Calculated properties

[DFT (r2SCAN)] Na3NdBi (space group P4/nmm, tetragonal): density = 3.56 g/cm³, states at Fermi level = 0.431 per eV per atom
[DFT (r2SCAN)] Li4CuGa2 (space group R-3m, rhombohedral): density = 3.87 g/cm³, energy above competing phases = 38 meV/atom, cohesive energy = 2.51 eV/atom, states at Fermi level = 0.23 per eV per atom
[r2SCAN+rVV10] Hg4MoO5 (space group P2/c, monoclinic): density = 9.13 g/cm³, energy above competing phases = 49 meV/atom, cohesive energy = 3.34 eV/atom
[DFT (r2SCAN)] Ta5VC3 (space group P31m, trigonal): density = 13.69 g/cm³, energy above competing phases = 31 meV/atom, cohesive energy = 8.12 eV/atom, states at Fermi level = 0.25 per eV per atom
[DFT (r2SCAN)] NiCuAl2 (space group Fm-3m, cubic): density = 5.99 g/cm³, energy above competing phases = 24 meV/atom, cohesive energy = 4.40 eV/atom, states at Fermi level = 0.22 per eV per atom
[DFT (r2SCAN)] CsVSe2 (space group P-1, triclinic): density = 4.09 g/cm³, energy above competing phases = 33 meV/atom, cohesive energy = 3.81 eV/atom
[r2SCAN+U] delafossite CuCoO2: density = 6.51 g/cm³, energy above competing phases = -16 meV/atom
[r2SCAN+rVV10] AgTe7 (space group C2, monoclinic): density = 6.39 g/cm³, energy above competing phases = 13 meV/atom, cohesive energy = 2.59 eV/atom